| formula | space group | case | theory | result |
|---|---|---|---|---|
| Sn3TaS8 | P-3m1, No. 164 | - | rVV10 | density of states within about 0.4 eV of the Fermi level 0.221 states/eV per atom |
| PtCaGe (001) | P213, No. 198 | 6.4 Å thick film | DFT (r2SCAN) | computed band gap 0.00 eV |
| GaNiFe2 | I4/mmm, No. 139 | Hg(Ga), 1 in every 9 substituted | DFT (PBEsol) | substitution energy 2.01 eV |
| CoRhMoTa | Fmmm, No. 69 | - | DFT (PBEsol) | longitudinal speed of sound in a polycrystal 5.445 km/s; transverse speed of sound in a polycrystal 2.607 km/s; elastic Debye temperature 362.3 K |
| PdNbHf | - | film with its surfaces parallel to the (100) planes, around 8 Å in thickness, indices relative to the ordered structure's axes, outermost Pd exchanged for Pt | vdW-DF3-opt1 | density of states within about 0.2 eV of the Fermi level 0.817 states/eV per atom |
| AlCuNiIr | F-43m, No. 216 | - | DFT (PBEsol) | bulk modulus 217 GPa |
| Ra2TeH2 | I4/mmm, No. 139 | - | HSEsol | computed smallest direct gap 2.438 eV |
| Co2Zr2Sc3 | - | film with its surfaces parallel to the (001) planes, slab thickness of about 15 Å, surface indexed in the ordered cell | hybrid DFT (HSE06) | computed band gap 0.00 eV |